First-principles data

Task: estimate the detailed balance with unit sticking on r2SCAN+rVV10//rev-vdW-DF2 result for c-CH(CH2CH3)CH2CH2CH2CH2/Ru(0001) (remark: the same calculation in rev-vdW-DF2 missed its lab check on binding energies).
Answer: log₁₀ of the desorption rate coefficient in s⁻¹ at 200 °C 5.4, log₁₀ of the desorption rate coefficient in s⁻¹ at 300 °C 7.4 and log₁₀ of the desorption rate coefficient in s⁻¹ at 400 °C 8.7

Task: estimate the DFT (r2SCAN) result for the asymmetric 22.6° grain boundary (13 -11 3)/(7 13 -9) (Σ13) in CsCl-type RuAl (remark: not checked against measurements).
Answer: grain-boundary energy γGB 1.53 J/m2

Task: estimate the r2SCAN+rVV10 result for Y-doped polar orthorhombic Hf0.5Zr0.5O2 (Pca2₁) with Y on 6.25% of cation sites and charge-compensating vacancies on 1.56% of O sites ((111) layer under equibiaxial strain of -1%, one Hf15Zr15Y2O63 special quasi-random cell, domain-wall-free polarization reversal through the tetragonal phase) (remark: not checked against measurements; probably an upper bound).
Answer: ferroelectric switching barrier 50.8 meV per formula unit

Task: estimate the B2GP-PLYP-D3(BJ)//ωB97X-D3(BJ) result for the gas-phase dissociative ionization e⁻ + In(C5Me5)Me → In(C5Me5) + CH3⁺ + 2 e⁻ (remark: not checked against measurements).
Answer: 0 K thermochemical threshold energy 9.98 eV

Q: What does r2SCAN+rVV10 give for the etch step *MoF2 + *F → MoF3(g) (the Mo is an adatom, and takes F from the terrace) on Mo(110) whose terrace holds 0.9 F atoms per nm² (1.12 nm² supercell) (remark: not checked against measurements)?
A: The barrier height is 0.84 eV.

Task: estimate the ωB97X-D3(BJ) result for gaseous MoEtCl4⁺ (triplet, rearranged, cation of: tetrachloro(ethyl)molybdenum).
Answer: Hirshfeld atomic charge of Mo 0.69 e, algebraically smallest Hirshfeld charge of an individual chlorine atom -0.06 e, maximum Hirshfeld atomic charge q_max(Cl) 0.15 e, Hirshfeld ρs(Mo) 1.54, minimum stockholder (Hirshfeld) spin population at an individual Cl atom 0.06 and highest Hirshfeld atomic spin density on any Cl atom 0.13

Q: What does RPBE on rescaled r2SCAN geometries give for an unsupported (111) film with a thickness of 0.62 nm, made of Cu (space group Fm-3m, No. 225) (3 layers of atoms, upper face decorated with ordered hydrogen adatoms (9 nm⁻²), J ∥ [1-21], T = 300 K) (remark: not checked against measurements)?
A: The G_ball/W is 6.09 G₀/nm, the ballistic conductance normalised to cross-sectional area is 0.742 ×10¹⁵ S/m², the ballistic conductance per unit area relative to bulk is 0.691, the fraction of bulk conductivity at the same constant scattering time is 0.494 and the ballistic conductance normalized to the clean-film value in the same crystallographic direction is 0.663.

Q: What does harmonic transition-state theory on rev-vdW-DF2 give for dissociation of adsorbed COH into adsorbed OH and adsorbed C on the Si-terminated (112) surface of tetragonal MoSi2 (remark: this method missed its lab check on barriers; the surface itself rearranges)?
A: The log10 of the reverse reaction rate per site in s⁻¹ at unit coverages and 300 °C is -5.1.